[r2SCAN+rVV10] amorphous HfO2 with 6.7 F per nm², MoCl5 adsorbed on a full inhibitor layer of butanethiol (bound by BuSH + F* → C4H9S* + HF; 4.2 per nm²), 1.19 nm² cell (remark: not checked against measurements; one patch of a glass that a learned potential made; the slab has a lower form): energy change on adsorption of the intact molecule (negative if bound) = -0.77 eV